Calculated properties

formula  space group  method  average distance from the Tl site to its 4 nearest neighbors [Å]
InTl4AlSb6  Cm, monoclinic  DFT-PBE  2.922